crystal, case, functional, remark, result
"cleavage of iodine from surface-bound SiCl2I2, with SiCl2I and I both staying adsorbed, on NbSi2(10-12) terminated by silicon", -, r²SCAN+rVV10//rev-vdW-DF2, the same calculation in rev-vdW-DF2 missed its lab check; the saddle is mainly another motion than the bond's breaking, activation energy from the adsorbed reactant 0.21 eV; apparent activation energy relative to the gas-phase reactant -0.47 eV
*CHOH → *COH + *H over Ru(10-11), -, RPBE//rev-vdW-DF2, the top lies below the separated reactants or products, activation energy from the adsorbed reactant -0.02 eV
cyclo[C(CCH3)CHCHCHCH]* + * → cyclo[C(CCH3)CCHCHCH]* + H* on NiAl(110) (Al/Ni-terminated), -, r²SCAN+rVV10//rev-vdW-DF2, the same calculation in rev-vdW-DF2 missed its lab check, activation energy from the adsorbed reactant 0.52 eV
elementary step *AlH(N(CH3)3) → *AlH + *N(CH3)3 on the (111) surface of copper, -, r²SCAN+rVV10//rev-vdW-DF2, the same calculation in rev-vdW-DF2 missed its lab check, activation energy from the adsorbed reactant 0.73 eV
the reaction cyclo[CH(SiCl3)CHCHCHCH]* → (Cp)* + SiCl3* on Ni/Si-terminated NiSi(111), -, r²SCAN+rVV10//rev-vdW-DF2, the same calculation in rev-vdW-DF2 missed its lab check, activation energy from the adsorbed reactant 1.52 eV; apparent activation energy relative to the gas-phase reactant -0.75 eV
*SiH2Cl2 → *SiHCl2 + *H over Mo(111), -, RPBE//rev-vdW-DF2, it probably has a faster way to split, activation energy from the adsorbed reactant 0.07 eV; apparent activation energy relative to the gas-phase reactant -1.07 eV
the reaction MoO(NH2)Cl4* → MoOCl4* + NH2* on Mo/N-terminated β-Mo2N(001), -, RPBE//rev-vdW-DF2, "the barrier may be too low, as DFT didn't follow the whole path", activation energy from the adsorbed reactant 0.52 eV
scission of RhCl(PF3)* into Rh(PF3)* and Cl* on Si-terminated MnP-type RhSi(011) (cell axes ordered b < a < c), -, RPBE//rev-vdW-DF2, -, activation energy from the adsorbed reactant 0.25 eV
the reaction SiH2OCH(CH3)2* → SiHOCH(CH3)2* + H* on Si-terminated C49-TiSi2(021) (axes a < c < b), -, RPBE//rev-vdW-DF2, -, activation energy from the adsorbed reactant 0.52 eV
*CH2OH → *CHOH + *H over Rh(211), -, RPBE//rev-vdW-DF2, -, activation energy from the adsorbed reactant 0.21 eV
the reaction MoOI3* → MoI3* + O* on Si-terminated Mo3Si(110), -, RPBE//rev-vdW-DF2, -, activation energy from the adsorbed reactant 0.47 eV
"CoSi(100) surface reaction SiClN(C(CH3)(NCH(CH3)2))(CH(CH3)2) → iPr-amd + SiCl (Co/Si termination, all species adsorbed)", "iPr-amd: N,N'-diisopropylacetamidinate", r²SCAN+rVV10//rev-vdW-DF2, the same calculation in rev-vdW-DF2 missed its lab check; the slab's lower magnetic state isn't used, activation energy from the adsorbed reactant 0.14 eV
reaction H2* → 2 H* on Al-terminated RuAl(100) precovered with 1.9 tmm per nm², "1.07 nm² cell, tmm: trimethylenemethane", r²SCAN+rVV10//rev-vdW-DF2, the same calculation in rev-vdW-DF2 missed its lab check on clean surfaces' barriers, "activation energy from the adsorbed reactant 0.75 eV; reverse E_a relative to isolated adsorbed products 0.91 eV; apparent activation energy relative to the gas-phase reactant 0.69 eV; TS energy shift, covered minus clean surface, gas-referenced -0.11 eV"
scission of surface-bound Si2 to 2 surface-bound Si atoms on the Al/Co termination of CoAl(110), -, r²SCAN+rVV10//rev-vdW-DF2, the same calculation in rev-vdW-DF2 missed its lab check; the slab's lower magnetic state isn't used, activation energy from the adsorbed reactant 0.62 eV
CH3_ads → CH2_ads + H_ads on silicon-terminated tetragonal MoSi2(112), -, r²SCAN+rVV10//rev-vdW-DF2, the same calculation in rev-vdW-DF2 missed its lab check; the surface itself rearranges, activation energy from the adsorbed reactant 1.53 eV
the reaction CH2C(CH)OH* → CH2COH* + CH* on Ir(111), -, optB88-vdW//rev-vdW-DF2, the same calculation in rev-vdW-DF2 missed its lab check, activation energy from the adsorbed reactant 0.58 eV
Ta(NH2)Cl4* decomposition to TaCl4* and NH2* over the N-terminated (10-11) facet of epsilon-TaN, -, rev-vdW-DF2, this method missed its lab check; a bond is so stretched that an adsorbate may be little more than its pieces, activation energy from the adsorbed reactant 0.28 eV
surface step SiI2(ads) → SiI(ads) + I(ads) on CsCl-structured RuSi(110) with mixed Ru/Si termination, -, rev-vdW-DF2, this method missed its lab check, activation energy from the adsorbed reactant 0.06 eV; apparent activation energy relative to the gas-phase reactant -2.67 eV
surface dissociation step BBB* + * → B2* + B* on Al/Ir-terminated IrAl(110), -, rev-vdW-DF2, this method missed its lab check, activation energy from the adsorbed reactant 1.12 eV
surface dissociation step Ti(NH)F2* + * → TiNF2* + H* on N/Ti-terminated TiN(100), -, optB88-vdW//rev-vdW-DF2, the same calculation in rev-vdW-DF2 missed its lab check, activation energy from the adsorbed reactant 1.24 eV
the reaction Hf(NH2)Cl3* → HfCl3* + NH2* on Hf/N-terminated HfN(100), -, rev-vdW-DF2, this method missed its lab check; the program warned about an electronic state, activation energy from the adsorbed reactant 1.55 eV
reaction SiH2Cl2* → SiH2Cl* + Cl* on Si-terminated ZrSi2(021) (axes c < a < b), -, RPBE//rev-vdW-DF2, "DFT didn't follow the whole path; the reactant is unbound in this method, so this means little", activation energy from the adsorbed reactant 0.29 eV
reaction tmm* → CH2C(CH)CH2* + H* on Al-terminated θ-CuAl2(001), tmm: trimethylenemethane, rev-vdW-DF2, this method missed its lab check; the surface itself rearranges, activation energy from the adsorbed reactant 1.88 eV
"H-loss step CH3CC* → CH2CC* + H* on the ScSi(010) slab (Sc/Si-terminated, bulk cell edges c < a < b)", -, RPBE//rev-vdW-DF2, -, activation energy from the adsorbed reactant 0.98 eV
the reaction Pt(CH3)(Cp)* → Pt(Cp)* + CH3* on Si-terminated PtSi(011) (axes b < a < c), -, optB88-vdW//rev-vdW-DF2, the same calculation in rev-vdW-DF2 missed its lab check; the surface itself rearranges; the saddle is mainly another motion than the bond's breaking, activation energy from the adsorbed reactant 0.39 eV
the reaction CH3Cl* → CH3* + Cl* on Al-terminated Al3Ti(110), -, optB88-vdW//rev-vdW-DF2, the same calculation in rev-vdW-DF2 missed its lab check, activation energy from the adsorbed reactant 0.68 eV; apparent activation energy relative to the gas-phase reactant 0.33 eV
loss of the (CH3)3CN ligand from Mo((CH3)3CN)* to give Mo* + (CH3)3CN* on the Si termination of Mo5Si3(110), -, rev-vdW-DF2, this method missed its lab check; the saddle has no imaginary mode on a rigid slab, activation energy from the adsorbed reactant 1.44 eV
the reaction Al(N(CH3)3)* → Al* + N(CH3)3* on Ni(111), -, rev-vdW-DF2, this method missed its lab check, activation energy from the adsorbed reactant 0.96 eV
*AlHCl → *AlH + *Cl over Co(0001), -, RPBE//rev-vdW-DF2, the saddle is mainly another motion than the bond's breaking, activation energy from the adsorbed reactant 0.03 eV